Simulation summary

PBEsol predicts that the band of the antisymmetric Hf-O stretch of O bonded to two Al and Hf (mixed with the skeletal bend at Al bonded to six O; one mode per cell) at the reacting site before the step O-H* + (O)2HfCl2* → (O)3HfCl* + HCl (earlier: HfCl4 binds at O-H and loses Cl as HCl, then the grafted group loses Cl as HCl to another O-H) on (0001)-oriented α-Al2O3 with a hydroxylated surface (15.3 bridging OH sites/nm²) (1.4 nm² per periodic cell) (remark: not checked against measurements; less sure, as it couples to atoms that were held; rough, from few k-points) has an absolute IR intensity A per cell (E ∥ surface, both directions summed) of 420 km/mol.
rev-vdW-DF2 gives the band of the O-H stretch of weakly hydrogen-bonded OH bonded to Si (mixed with the O-H stretch of weakly hydrogen-bonded OH bonded to Hf and Si; one mode per cell) at the reacting site after the step O-HfBr3* + H → O-HfBr2* + HBr (earlier: HfBr4 binds at O-H and loses Br as HBr) on hydroxylated α-cristobalite SiO2(101) (single silanols, 4.9 OH/nm²) (1.6 nm² per periodic cell) (remark: not checked against measurements; the product may have lower forms) an out-of-plane IR intensity per cell of 130 km/mol.
PBEsol gives the band of the skeletal bend at CH bonded to two C and two Mo (the lower in wavenumber of 2 such; 2 modes per cell) at the reacting site before the step C5H5* → C5H4* + H* (earlier: Cp is adsorbed alone) on clean Mo(110) surface (1.1 nm² per periodic cell) (remark: not checked against measurements) an out-of-plane IR intensity per cell of 0.0 km/mol.
PBEsol predicts that the band of the bend of OH bonded to two Hf (the 3rd highest in wavenumber of 3 such; 2 modes per cell) at the reacting site after the step N-H* + MoO2Cl2 → N-MoO2Cl* + HCl on amine-functionalized monoclinic HfO2(001) (3.8 bridging NH2 per nm², 3.8 bridging OH per nm²) (1.1 nm² per periodic cell) (remark: not checked against measurements; the product may have lower forms) has an out-of-plane IR intensity per cell of 18 km/mol.
rev-vdW-DF2 gives the band of the skeletal bend at Mo bonded to three N and Si (mixed with the motion of the slab's own bonds; the lower in wavenumber of 2 such; one mode per cell) at the reacting site after the step Si-H* + Mo(NtBu)2(NMe2)2 → Si-Mo(NtBu)2(NMe2)* + HNMe2 on Si(100)-(2×1), with one H on each dimer atom (1.2 nm² cell) (remark: not checked against measurements; the product may have lower forms; less sure, as it couples to atoms that were held) an out-of-plane IR intensity per cell of 0.0 km/mol.
HSE06-D3(BJ) gives the band of the N-H stretch of hydrogen-bonded NH bonded to two Si (one mode per cell) at the reacting site after the step O-H* + HfCl4 → O-HfCl3* + HCl on β-Si3N4(0001) with 6.0 OH and 6.0 NH per nm² (1.5 nm² cell) (remark: not checked against measurements; the product may have lower forms) an out-of-plane IR intensity per cell of 32 km/mol.
PBEsol predicts that the band of the twist of CH2 bonded to C and N (mixed with the rock of CH3 bonded to C; the lower in wavenumber of 2 such; one mode per cell) at the reacting site before the step O-SiH2(NEt2)* + H2O → O-SiH2(OH)* + HNEt2 (earlier: SiH2(NEt2)2 binds at O-H and loses NEt2 as HNEt2) on amorphous InGaZnO4 slab bearing 6.9 OH per square nanometer of surface (1.2 nm² per periodic cell) (remark: not checked against measurements; one small patch, and a learned potential made the glass) has an out-of-plane IR intensity per cell of 3.4 km/mol.
r²SCAN+rVV10 gives the band of the symmetric Rh-C stretch of CH3 bonded to three Rh (one mode per cell) at the reacting site after the step InMe3 → InMe2* + Me* on clean Rh(111) surface (1.0 nm² per periodic cell) (remark: not checked against measurements; the product may have lower forms) an out-of-plane IR intensity per cell of 0.2 km/mol.
PBEsol gives the band of the C-C stretch of CH bonded to two C and Ru (mixed with the bend of CH bonded to two C and Ru; the highest in wavenumber of 3 such; 2 modes per cell) at the reacting site before the step C5H5* → C5H4* + H* (earlier: Cp is adsorbed alone) on bare Ru(0001) (1.0 nm² cell) (remark: not checked against measurements) an out-of-plane IR intensity per cell of 0.0 km/mol.
PBEsol gives the band of the symmetric Mo-O stretch of O bonded to Mo (one mode per cell) at the reacting site after the step O-H* + MoO2Cl2 → O-MoO2Cl* + HCl on AlN(10-10) fully covered with Al–OH and N–H groups (one adsorbate per top-layer Al or N) (0.9 nm² per periodic cell) (remark: not checked against measurements; the product may have lower forms; rough, from few k-points) an absolute IR intensity A per cell (E ∥ surface, both directions summed) of 150 km/mol.
r²SCAN+rVV10 predicts that the band of the bend of SiH bonded to two Ge and Si (2 modes per cell) at the reacting site after the step PH3(g) → PH2* + H* (at the two atoms of one dimer (bare Si and bare Si)) on clean 2×1-reconstructed Si0.25Ge0.75(001) surface (2.5 nm² per periodic cell) (remark: not checked against measurements; the product may have lower forms) has an out-of-plane IR intensity per cell of 0.2 km/mol.
rev-vdW-DF2 predicts that the band of the umbrella of CH3 bonded to Si (3 modes per cell) at the reacting site after the step S-H* + SiMe3(NMe2) → S-SiMe3* + HNMe2 on Ge(100)-(2×1):H,SH (one of each per dimer, SH at the same end of every dimer in a row) (1.3 nm² per periodic cell) (remark: not checked against measurements; the product may have lower forms) has an out-of-plane IR intensity per cell of 13 km/mol.
rev-vdW-DF2 predicts that the band of the rock of CH3 bonded to C (mixed with the twist of CH2 bonded to C and Ir; the lower in wavenumber of 2 such; 2 modes per cell) at the reacting site before the step Et* + H* → C2H6 (earlier: C2H6 dissociates at a bond to H) on bare Ir(111) (1.0 nm² cell) (remark: not checked against measurements) has an out-of-plane IR intensity per cell of 3.2 km/mol.